{"formula": "amorphous SiO2 with a surface OH density of 4.1 nm⁻²", "case": "reaction (O)2SiHCl* + H2O → (O)2SiH(OH)* + HCl (co-reactant's ligand exchange; following O-H* + SiHCl3 → O-SiHCl2* + HCl and then O-H* + O-SiHCl2* → (O)2SiHCl* + HCl; the grafted Si is bonded to two O of the surface), 1.45 nm² supercell", "xc": "transition-state theory on HSE06-D3(BJ)//r2SCAN+rVV10 with a CCSD(T) cluster correction", "remark": "r2SCAN+rVV10 missed its lab check on barriers; one patch of a glass that a learned potential made; the saddle may be that of another motion", "log10 of the rate of crossing the barrier in s⁻¹ (from the gas at 1 Torr, per free site, 100 °C)": -5.4, "log10 of the rate of crossing the barrier in s⁻¹ (from the gas at 1 Torr, per free site, 200 °C)": -4.1, "log10 of the rate of crossing the barrier in s⁻¹ (from the gas at 1 Torr, per free site, 300 °C)": -3.3, "log10 of the rate of crossing the barrier in s⁻¹ (from the gas at 1 Torr, per free site, 400 °C)": -2.6, "log10 of the rate constant of crossing the barrier in s⁻¹ (from the adsorbed state, 100 °C)": -2.0, "log10 of the rate constant of crossing the barrier in s⁻¹ (from the adsorbed state, 200 °C)": 0.6}
{"formula": "pristine InP(110) surface", "case": "reaction MeOH → OMe* + H* (dissociative adsorption), 1.47 nm² surface cell", "xc": "transition-state theory on HSE06-D3(BJ)//r2SCAN+rVV10", "remark": "r2SCAN+rVV10 missed its lab check on barriers", "log10 of the rate of crossing the barrier in s⁻¹ (from the gas at 1 Torr, per free site, 200 °C)": -3.2, "log10 of the rate of crossing the barrier in s⁻¹ (from the gas at 1 Torr, per free site, 300 °C)": -2.3, "log10 of the rate of crossing the barrier in s⁻¹ (from the gas at 1 Torr, per free site, 400 °C)": -1.6, "log10 of the rate constant of crossing the barrier in s⁻¹ (from the adsorbed state, 100 °C)": -6.1, "log10 of the rate constant of crossing the barrier in s⁻¹ (from the adsorbed state, 200 °C)": -2.1, "log10 of the rate constant of crossing the barrier in s⁻¹ (from the adsorbed state, 300 °C)": 0.5}
{"formula": "slab of Ge(110) whose top-layer atoms are each capped with one H", "case": "etch step (*Ge)(*GeH)Ge(OH)2 + HF(g) → (*Ge)GeF(OH)2 + *GeH2 (HF breaking the Ge-Ge chain bond; once the site has reacted with 1 H2O), 1.36 nm² surface cell", "xc": "transition-state theory on HSE06-D3(BJ)//r2SCAN+rVV10", "remark": "r2SCAN+rVV10 missed its lab check on barriers; a higher saddle may lie on the way", "log10 of the rate of crossing the barrier in s⁻¹ (from the gas at 1 Torr, per free site, 25 °C)": -18.7, "log10 of the rate of crossing the barrier in s⁻¹ (from the gas at 1 Torr, per free site, 250 °C)": -9.5, "log10 of the rate of crossing the barrier in s⁻¹ (from the gas at 1 Torr, per free site, 600 °C)": -4.5, "log10 of the rate constant of crossing the barrier in s⁻¹ (from the adsorbed state, 25 °C)": -17.9, "log10 of the rate constant of crossing the barrier in s⁻¹ (from the adsorbed state, 250 °C)": -4.8, "log10 of the rate constant of crossing the barrier in s⁻¹ (from the adsorbed state, 600 °C)": 2.2}
{"formula": "clean AlN(10-10)", "case": "reaction N2H4(g) → NH2* + NH2* (dissociative adsorption; NH2 goes to the Al atom and NH2 to the N atom) at two top atoms that face each other across a trough (bare Al and bare N), 1.23 nm² cell", "xc": "transition-state theory on RPBE//r2SCAN+rVV10", "remark": "r2SCAN+rVV10 missed its lab check on barriers", "log10 of the rate of crossing the barrier in s⁻¹ (from the gas at 1 Torr, per free site, 1100 °C)": 1.1, "log10 of the rate of crossing the barrier in s⁻¹ (from the gas at 1 Torr, per free site, 1350 °C)": 1.4, "log10 of the rate of crossing the barrier in s⁻¹ (from the gas at 1 Torr, per free site, 1600 °C)": 1.8, "log10 of the rate constant of crossing the barrier in s⁻¹ (from the adsorbed state, 1100 °C)": 7.0, "log10 of the rate constant of crossing the barrier in s⁻¹ (from the adsorbed state, 1350 °C)": 8.3, "log10 of the rate constant of crossing the barrier in s⁻¹ (from the adsorbed state, 1600 °C)": 9.2}
{"formula": "H-terminated Si0.5Ge0.5(100)-(2×1) with one H per dimer atom", "case": "etch step Cl2(g) → Cl (on a further Ge) + Cl (on a further Si), with the surface's Si-Ge parted (the first reaction of Cl2 near the Ge-Si back bond of (*Ge)(*Si)(*SiH)GeH), at a site with one Ge that starts bonded to H at 1.54, Si at 2.40, Si at 2.46 and Ge at 2.44 Å, 1.22 nm² cell", "xc": "transition-state theory on HSE06-D3(BJ)//r2SCAN+rVV10", "remark": "r2SCAN+rVV10 missed its lab check on barriers; another bond may react more easily; one random arrangement of the alloy", "log10 of the rate of crossing the barrier in s⁻¹ (from the gas at 1 Torr, per free site, 25 °C)": -3.1, "log10 of the rate of crossing the barrier in s⁻¹ (from the gas at 1 Torr, per free site, 250 °C)": -0.7, "log10 of the rate of crossing the barrier in s⁻¹ (from the gas at 1 Torr, per free site, 600 °C)": 0.7, "log10 of the rate constant of crossing the barrier in s⁻¹ (from the adsorbed state, 25 °C)": 2.3, "log10 of the rate constant of crossing the barrier in s⁻¹ (from the adsorbed state, 250 °C)": 6.4, "log10 of the rate constant of crossing the barrier in s⁻¹ (from the adsorbed state, 600 °C)": 8.6}
{"formula": "hydroxylated bixbyite In2O3(111) with 3.4 bridging OH/nm²", "case": "reaction O-InMe2* + O3 → O-InMe(CH2-OOOH)* (oxidant's insertion; following O-H* + InMe3 → O-InMe2* + CH4; the grafted In is bonded to one O and one OH of the surface), 1.78 nm² surface cell", "xc": "transition-state theory on rev-vdW-DF2//r2SCAN+rVV10", "remark": "not checked against measurements; a higher saddle may lie on the way; a lower path may exist; one determinant describes ozone poorly", "log10 of the rate of crossing the barrier in s⁻¹ (from the gas at 1 Torr, per free site, 100 °C)": -1.4, "log10 of the rate of crossing the barrier in s⁻¹ (from the gas at 1 Torr, per free site, 200 °C)": -0.8, "log10 of the rate of crossing the barrier in s⁻¹ (from the gas at 1 Torr, per free site, 300 °C)": -0.4, "log10 of the rate of crossing the barrier in s⁻¹ (from the gas at 1 Torr, per free site, 400 °C)": 0.0, "log10 of the rate constant of crossing the barrier in s⁻¹ (from the adsorbed state, 100 °C)": 4.9, "log10 of the rate constant of crossing the barrier in s⁻¹ (from the adsorbed state, 200 °C)": 6.8}
{"formula": "H-covered InN(0001)", "case": "reaction H2O(g) + H* → OH* + H2(g) (exchange with a surface group; the molecule's H atom bonds to the surface group's H atom, and the rest of the molecule stays on the surface) at a surface In atom, H on three top atoms in four, 1.30 nm² cell", "xc": "transition-state theory on ωB97M-V//r2SCAN+rVV10", "remark": "not checked against measurements", "log10 of the rate of crossing the barrier in s⁻¹ (from the gas at 1 Torr, per free site, 550 °C)": 4.8, "log10 of the rate of crossing the barrier in s⁻¹ (from the gas at 1 Torr, per free site, 700 °C)": 4.5, "log10 of the rate constant of crossing the barrier in s⁻¹ (from the adsorbed state, 400 °C)": 7.1, "log10 of the rate constant of crossing the barrier in s⁻¹ (from the adsorbed state, 550 °C)": 8.2, "log10 of the rate constant of crossing the barrier in s⁻¹ (from the adsorbed state, 700 °C)": 8.9}
{"formula": "β-ZrF4(100) bearing one additional ZrF4 unit", "case": "ligand transfer F* + HBr → Br* + HF, which hands Br to the added Zr atom (originally bonded to 6 F), 1.54 nm² surface cell", "xc": "transition-state theory on rev-vdW-DF2//r2SCAN+rVV10", "remark": "r2SCAN+rVV10 missed its lab check on barriers; the products lie above the transition state", "log10 of the rate of crossing the barrier in s⁻¹ (from the gas at 1 Torr, per free site, 150 °C)": 2.3, "log10 of the rate of crossing the barrier in s⁻¹ (from the gas at 1 Torr, per free site, 250 °C)": 2.3, "log10 of the rate of crossing the barrier in s⁻¹ (from the gas at 1 Torr, per free site, 350 °C)": 2.2, "log10 of the rate constant of crossing the barrier in s⁻¹ (from the adsorbed state, 150 °C)": 8.8, "log10 of the rate constant of crossing the barrier in s⁻¹ (from the adsorbed state, 250 °C)": 9.6, "log10 of the rate constant of crossing the barrier in s⁻¹ (from the adsorbed state, 350 °C)": 10.1}